Computed values

PBEsol run on Ge6SiO8 [No. 216] finished: lowest optical phonon at the zone centre (negative if imaginary) = -123.5 cm⁻¹, mean electronic relative permittivity = 4.688, onset of strong absorption (10 per μm) = 3.213 eV, reflectance at 589 nm = 17.57 %, refractive index at 589 nm = 2.443, extinction coefficient at 589 nm = 0.000
r²SCAN+rVV10 run on Ni3Sn [No. 139], -2% biaxial strain parallel to (110) finished: density of states within about 0.2 eV of the Fermi level = 0.600 states/eV per atom, mean Fermi velocity = 4.309 10⁵ m/s, energy relative to the unstrained cell = 9.277 meV/atom, mean in-plane stress, positive in tension = -5.695 GPa
r²SCAN+rVV10 run on SiBiTe3 [No. 162] finished: volume = 33.8 Å³ per atom
AM05 run on CsIBr2 (cesium dibromoiodate(I)) [No. 166] finished: volume = 38.6 Å³ per atom